Calculated properties

When a V_O–2H complex near the Al2O3/In0.5Ga0.5As(110) interface (on the amorphous Al2O3 side, 0.3 Å from interface 1 between Al2O3 and the top (110) face of In0.5Ga0.5As) is calculated with r2SCAN (remark: one site in one model; includes a wider rearrangement of the stack; not checked against measurements), the binding energy (positive if bound) relative to 2 separate atoms of interstitial H 6.0 Å into the amorphous Al2O3 (Fermi level at the VBM of In0.5Ga0.5As) is 0.06 eV, the binding energy (positive if bound) relative to 2 separate atoms of interstitial H 6.0 Å into the amorphous Al2O3 (Fermi level at mid-gap of In0.5Ga0.5As) is -0.32 eV and the binding energy (positive if bound) relative to 2 separate atoms of interstitial H 6.0 Å into the amorphous Al2O3 (Fermi level at the CBM of In0.5Ga0.5As) is -0.70 eV.